First-principles data

Within rVV10, WRe3S2Se6 (space group P3m1) is found to have a density of 8.747 g/cm3, an average nearest-neighbor distance of 2.519 Å, a lattice parameter a of 3.298 Å, a length of lattice vector c of 25.81 Å and an average distance from the Re site to its 6 nearest neighbors of 2.542 Å.